According to PBEsol, lead germanide (PbGe₇) (P3m1) (P = 4 GPa) has a change in volume of -5.831 %.
At the PBEsol level, TiCo₆SiGe₅ (P6mm) (P = 5 GPa) shows a change in volume of -2.358 %.
According to PBE, Co₂GaSn intermetallic (P4/mmm) (P = 6 GPa) has a change in volume of -3.755 %.
At the r2SCAN level, niobium vanadium selenide (Nb₄VSe₈) (P6₃/mmc) (P = 8 GPa) shows a change in volume of -8.413 %.
At the PBE level, Cu₃SbSe₄ (R3m) (P = 3 GPa) shows a change in volume of -4.649 %.
At the PBE level, lead calcium tin oxide (PbCaSn₂O₆) (P4/mmm) (P = 12 GPa) shows a change in volume of -6.714 %.
At the PBE level, PtNiAsI (P3m1) (P = 6 GPa) shows a change in volume of -6.692 %.
According to PBEsol, calcium cobalt tin oxide (CaCo₂SnO₆) (R32) (P = 3 GPa) has a change in volume of -1.477 %.
According to PBE, Mn2PCl (R-3m) (at 3 GPa) has a change in volume of -4.856 %.
According to PBEsol, manganese cobalt nickel antimonide (Mn₂CoNiSb₂) (R3m) (P = 3 GPa) has a change in volume of -2.082 %.
At the PBEsol level, calcium copper tin oxide (CaCuSnO₄) (I4mm) (P = 1.5 GPa) shows a change in volume of -1.103 %.
According to r2SCAN, tantalum vanadium nitride (TaVN₂) (P-6m2) (P = 12 GPa) has a change in volume of -3.206 %.
At the PBEsol level, Fe₉PtNi₂ intermetallic (P4/mmm) (P = 5 GPa) shows a change in volume of -3.195 %.
According to PBE, YNbO4 (P-4m2) (at 4 GPa) has a change in volume of -2.401 %.
According to PBE, ruthenium niobium nitride (Ru₂Nb₃N₅) (R-3m) (P = 12 GPa) has a change in volume of -4.140 %.
According to PBEsol, HfNbNi2 (P4/mmm) (at 3 GPa) has a change in volume of -1.571 %.
At the PBEsol level, cesium titanium tin chloride (Cs₄TiSnCl₁₂) (P4/mmm) (P = 0.5 GPa) shows a change in volume of -3.686 %.
At the r2SCAN level, TaNbP2 (P-6m2) (at 8 GPa) shows a change in volume of -3.709 %.
According to PBE, Ga₃Al intermetallic (I4/mmm) (P = 4 GPa) has a change in volume of -5.942 %.
According to PBE, CdIn2GeO6 (P-6m2) (at 10 GPa) has a change in volume of -7.632 %.
At the PBEsol level, β-Si₃N₄ (P6₃/m) (P = 3 GPa) shows a change in volume of -1.200 %.
At the PBE+D3(BJ) level, PbSnSb2 (R3m) (at 2 GPa) shows a change in volume of -6.762 %.
At the LDA level, indium aluminum antimonide (InAlSb₂) (P-4m2) (P = 2 GPa) shows a change in volume of -3.453 %.
According to LDA, NaBrF (I4/mmm) (P = 3 GPa) has a change in volume of -6.665 %.